First-principles data

Nb16CuRh15 (I4/mmm); rev-vdW-DF2; density of states within about 0.4 eV of the Fermi level 0.861 states/eV per atom